Formula  Space group  Case  Theory  Remark  Result
ZrCr₃Ge₂  P6₃/mmc  -  r²SCAN + spin-orbit coupling  -  μ_orb of Zr (spins ∥ c) -0.014 Bohr magnetons; m_L(Zr) with spins along the a direction -0.009 Bohr magnetons
LaTiOSe₂  C2/m  -  r2SCAN  -  energy separation between the spin-up and spin-down valence band maxima 0.20 eV; absolute difference between majority- and minority-spin CBM energies 0.05 eV
Sc2W3O12  Pbcn  Cl on O's site, site 8d at 0.17 0.36 0.2  r²SCAN with HSE06 band edges  -  (0/1−) charge transition level below the CBM 0.49 eV
Bi(011̄2)/1L-MoS₂ junction  -  -  r²SCAN+rVV10  -  vertical distance between the monolayer and the surface 3.292 Å; vacuum level (VL) shift due to the added sheet 0.444 eV
wurtzite-derived beryllium silicon nitride  -  -  r2SCAN  signs depend on the cell's orientation  linear electro-optic coefficient r13 -0.30 pm/V; linear electro-optic coefficient r23 -0.27 pm/V; linear electro-optic coefficient r51 -0.11 pm/V; linear electro-optic coefficient r42 -0.11 pm/V
CdZnTe₂(100) [zincblende (110)] covered by cubic C(110)  -  -  r²SCAN+rVV10 with HSE06 band edges  this method missed its lab check  VBM of C relative to CdZnTe₂ -0.33 eV
Fm-3m TaN(100) on Pnma NiSi(111)  -  -  r²SCAN+rVV10  the work of separation and contact potential missed their lab checks  contact potential difference V_CPD -1.77 eV
rhombohedral MoS₂(0001) covered by BiOF(001)  -  -  r²SCAN+rVV10 with HSE06 band edges  this method missed its lab check  CBM of BiOF relative to MoS₂ 1.06 eV
Tl₂CaIrO₆  P2₁/c  -  r2SCAN  -  principal component of the electric field gradient at the iridium site -21.1 ×10²¹ V/m²; electric field gradient asymmetry η at the iridium nucleus 0.30; unsigned quadrupole coupling constant (QCC) of Ir 416 MHz; highest Ir NQR frequency 211 MHz
Mg₃IrPd₂  Cmmm  Mössbauer hyperfine parameters of 193Ir  r2SCAN  -  Mössbauer quadrupole splitting of iridium 0.44 mm/s; principal component of the electric field gradient at the iridium site 2.83 ×10²¹ V/m²; electric field gradient asymmetry η at the iridium nucleus 0.13
K₄Ba₃PaO₈  C2/m  -  r²SCAN shifted to the HSE06 gap  -  linear absorption coefficient (direct transitions, 589 nm) 27 per μm
Ti₂PtCu₂AuZn₂  P4̄m2  -  r2SCAN  -  principal component of the electric field gradient at the gold site -0.71 ×10²¹ V/m²; electric field gradient asymmetry η at the gold nucleus 0.00; unsigned quadrupole coupling constant (QCC) of Au 9.46 MHz; highest Au NQR frequency 4.73 MHz
Sc₃RhAu₂  P4/mmm  -  r2SCAN  -  principal component of the electric field gradient at the gold site -2.99 ×10²¹ V/m²; electric field gradient asymmetry η at the gold nucleus 0.00; unsigned quadrupole coupling constant (QCC) of Au 39.6 MHz; highest Au NQR frequency 19.8 MHz
YPt4Sn12  Im-3  -  r2SCAN  -  principal component of the electric field gradient at the platinum site 8.56 ×10²¹ V/m²; electric field gradient asymmetry η at the platinum nucleus 0.00
WFeNiIr  I4̄m2  -  r2SCAN  -  principal component of the electric field gradient at the iridium site -10.4 ×10²¹ V/m²; electric field gradient asymmetry η at the iridium nucleus 0.00; unsigned quadrupole coupling constant (QCC) of Ir 206 MHz; highest Ir NQR frequency 103 MHz
Mn2Au3  C2/m  -  r²SCAN + spin-orbit coupling  -  magnetocrystalline anisotropy energy per unit volume 0.11 MJ/m³; MAE 0.028 meV per magnetic atom
MgAgAu₂  I4/mmm  Mössbauer hyperfine parameters of 197Au  r2SCAN  -  Mössbauer quadrupole splitting of gold 0.68 mm/s; principal component of the electric field gradient at the gold site 6.36 ×10²¹ V/m²; electric field gradient asymmetry η at the gold nucleus 0.00
CaLa₂Pt₄Ge₃  P4̄m2  -  r2SCAN  -  second-order elastic constant C44 8.1 GPa
Bi₃O₂S₃  I4/mmm  Cl at the O position, in the growth that favours it most  r²SCAN+rVV10 with HSE06 band edges  further charges may be stable  defect formation energy at the valence band maximum (q = +1) 1.25 eV
NiGa2S4  C2  -  r2SCAN  -  density of states effective mass for electrons 3.2 m_0; effective density of states in the conduction band at 300 K 1.5e+20 cm⁻³; separation between the lowest conduction band and the next one of the same spin 0.11 eV; hole mass 0.73 m_0; m*_DOS,h 1.1 m_0; effective valence band density of states (300 K) 2.7e+19 cm⁻³
Pd₂IrSe₆  C2/m  -  r²SCAN+rVV10  -  principal component of the electric field gradient at the iridium site 12.0 ×10²¹ V/m²; electric field gradient asymmetry η at the iridium nucleus 0.22; unsigned quadrupole coupling constant (QCC) of Ir 237 MHz; highest Ir NQR frequency 119 MHz
Hf₂WFe₅B₂  P4/mbm  -  r²SCAN + spin-orbit coupling  -  magnetocrystalline anisotropy energy per unit volume 0.079 MJ/m³; MAE 0.057 meV per magnetic atom
LaPtCuSn₂  P2₁/m  -  r2SCAN  -  principal component of the electric field gradient at the platinum site -4.15 ×10²¹ V/m²; electric field gradient asymmetry η at the platinum nucleus 0.23
C22H20Mn2N4O12P2  P-1  -  r²SCAN+rVV10  -  antiferromagnetic transition temperature 0.54 K
Y₂RhAuGa₄  Amm2  Mössbauer hyperfine parameters of 197Au  r2SCAN  -  Mössbauer quadrupole splitting of gold 1.45 mm/s; principal component of the electric field gradient at the gold site 13.6 ×10²¹ V/m²; electric field gradient asymmetry η at the gold nucleus 0.23
AgAu2Zn8  Immm  197Au Mössbauer spectrum  r2SCAN  -  Mössbauer quadrupole splitting of gold 0.62 mm/s; principal component of the electric field gradient at the gold site 5.77 ×10²¹ V/m²; electric field gradient asymmetry η at the gold nucleus 0.23
KN₃(001) covered by PbS(100)  -  -  r²SCAN+rVV10 with HSE06 band edges  this method missed its lab check  CBM of PbS relative to KN₃ -2.66 eV
I41md TaP(001) on P21/c HfO2(11-1)  -  -  r²SCAN+rVV10  this method failed a lab check: work of separation  work of separation 0.74 J m⁻²
WMo₂Se₂S₄  P3m1  valence-band holes  r²SCAN + spin-orbit coupling  The undoped crystal's own electrons and holes change the coefficient by 10 μV/K or more up to 10¹⁹ per cm³ at 900 K, and the second set's often at heavier doping and lower temperature too. Those values hang on the gap, and on giving electrons and holes the same relaxation time. r2SCAN usually makes a gap too narrow. HSE06 gives these bands a gap of 1.08 eV  maximum power factor per unit relaxation time (PF/τ) at 300 K 5.4 ×10¹⁰ W/(m K² s); maximum power factor per unit relaxation time (PF/τ) at 600 K 15 ×10¹⁰ W/(m K² s); maximum power factor per unit relaxation time (PF/τ) at 900 K 26 ×10¹⁰ W/(m K² s)
Mn₃Rh₄Sn  I4/mmm  -  r²SCAN + spin-orbit coupling  -  magnetocrystalline anisotropy energy per unit volume -0.18 MJ/m³; MAE -0.044 meV per magnetic atom
C12H20N6O8S2Zn  C2/m  -  r²SCAN+rVV10 shifted to the HSE06 gap  -  computed optical absorption onset relative to E_g 0.06 eV
InGa3As4  P-43m  As on Ga's site  HSE06  -  (2+/1+) charge transition level above the VBM 0.44 eV; (2+/1+) charge transition level below the CBM 0.55 eV; (1+/0) charge transition level above the VBM 0.79 eV; donor ionization energy (1+/0) 0.21 eV